Computed values

HSE06 (relaxed in HSE06) run on an interstitial O2 molecule in amorphous In-Ga-Zn oxide (In:Ga:Zn = 1:3:2), at a site beside a void where it rests at charge 0 as a triplet O2 molecule, with O bonded to no metal, and O bonded to no metal (remark: a learned potential made the glass; not checked against measurements, and a related check on crystals missed; one site in one model) finished: defect correlation energy U_eff = 0.84 eV
scalar-relativistic ωB97M-V run on rubidium–gold neutral-atom pair in isolation, spin-polarized (unrestricted), lowest state found (remark: unlike r2SCAN's) finished: 2M_S at R = 0.45 Å = 2, 2M_S at R = 0.7 Å = 0.00
r2SCAN+rVV10 run on clean (0001) facet of Co, tetrakis(dimethylamido)hafnium adsorbed on a full inhibitor layer of acetylacetone (enol) (bound by Hacac → C5H7O2* + ½ H2; 2.7 per nm²), less one molecule per cell,, surface cell area 1.47 nm² finished: shortest adsorbate–surface N–Co distance (N of the adsorbate, Co of the surface) = 2.04 angstrom, shortest distance from the molecule's Hf to an inhibitor's O = 2.13 angstrom, precursor Hf height relative to the top of the undisturbed layer (highest heavy atom) = 0.8 angstrom, Bader charge of the adsorbate = 0.10 e
r2SCAN+rVV10 run on polar o-phase of HfO₂ (Pca2₁), (101)-oriented layer strained biaxially by -3%, whole-crystal polarization flip where former spacer layers turn polar and former polar layers turn into spacers (remark: this method missed its lab check; real films switch at far lower fields) finished: ideal coercive field from the steepest point of the switching energy profile, forward = 10.1 MV/cm, ideal coercive field from the steepest point of the switching energy profile, backward = 10.0 MV/cm
rev-vdW-DF2 on r2SCAN+rVV10 geometries run on Mn (single atom) / free-standing pristine 1L 1T-ZrS₂ (remark: the same calculation in r2SCAN+rVV10 missed its lab check; may not be converged) finished: E_ads at the most favorable site, referenced to the isolated atom, positive for binding = 2.95 eV, energy at the top of the pass-through barrier, relative to the atom far from the sheet = -0.40 eV
BEEF-vdW on rescaled rev-vdW-DF2 geometries run on single Si dopant replacing a host atom 4.4 Å under the Ru(101̄1) surface (remark: the same calculation in rev-vdW-DF2 missed its lab check on pure metals) finished: substitution energy of Si for Ru relative to bulk Si and bulk Ru = -0.43 eV
r²SCAN run on a-InGaZnO₄, O atom (bonded to 2 In and 1 Ga; 3.29 Å from the defect) at an O vacancy holding two H (charge +2; as one H on metal and a hydroxyl; the missing O was bonded to 2 In, 1 Ga and 1 Zn; nearest metals In at 2.0 Å, Zn at 2.1 Å, Ga at 2.3 Å, In at 2.8 Å and Zn at 3.2 Å) (remark: such values missed their lab check; a learned potential made the glass) finished: ¹⁷O QCC (C_Q) = 6.16 MHz, quadrupolar asymmetry parameter ηQ = 0.23
r²SCAN run on amorphous In-Ga-Zn oxide (In:Ga:Zn = 1:1:4), 13 O atoms (those within 4 Å of the defect) at an O vacancy holding one H (charge -1; as H on metal; the missing O was bonded to 4 Zn; nearest metals Zn at 1.9 Å, Zn at 2.1 Å, Zn at 2.1 Å, Zn at 2.8 Å and Zn at 3.0 Å) (remark: not checked against measurements; a learned potential made the glass; it may ionize in a larger cell; metals trap two of the electrons, and in HSE06 such forms are almost never as stable as charge +1; without the cell's charged background, about 0.2 eV higher per unit of positive charge) finished: average defect-induced change in the initial-state O 1s binding energy of the same atoms = -0.08 eV
ωB97M-V/SMD//B3LYP-D4 with 12 explicit outer waters plus a DLPNO-CCSD(T) correction found without them run on aqueous equilibrium [Au(H2O)2]⁺ + S2O3²⁻ ⇌ [Au(S2O3)(H2O)]⁻ + H2O, ligand, in any protonation state: thiosulfate (remark: the same calculation in ωB97M-V/SMD missed its lab check; the method's mean absolute error on like measurements is 2.3 log units) finished: log10 of the association constant at 25 °C = 22.1
PBE0-D3(BJ)//ωB97X-D3(BJ) run on gas-phase dissociative ionization e⁻ + Zr(NH2)3(NMe2) → Zr(NH2)2(NMe2)⁺ + NH2 + 2 e⁻ (remark: not checked against measurements) finished: thermodynamic threshold (T = 0 K) = 9.57 eV
PBE0-D3(BJ) run on gaseous Si(CF3)(NMe2)3 finished: permanent electric dipole moment = 3.16 D, energy of the highest-lying occupied molecular orbital = -6.42 eV, calculated HOMO–LUMO gap = 6.09 eV, zero-point correction = 691.9 kJ/mol, standard-state entropy at 298 K = 584 J/(mol K), strongest infrared absorption peak, harmonic wavenumber = 2992 1/cm
r2SCAN-D4/SMD//B3LYP-D4 run on the aqueous cleavage of the Si-O bond of Si(CH3)3-OSi(OH)3 (a cluster model of a silylated oxide or low-k film) by acetic acid, 3 further explicit waters, etchant at 1 mol/L, associative path (remark: this method missed its lab check) finished: Gibbs energy change ΔG for forming the prereaction complex from the separated reactants at 25 °C = 8.2 kJ/mol, free energy of TS1 with respect to the isolated reactants at 25 °C (Si–O formation with 2 H transfers) = 115.4 kJ/mol, free energy of the adduct intermediate relative to the isolated reactants at 25 °C = 109.7 kJ/mol, Gibbs free energy of TS2 (Si–O bond cleavage with H transfer) relative to the separated reactants at 25 °C = 110.4 kJ/mol, ΔG of the product complex vs. separated reactants (25 °C) = 37.5 kJ/mol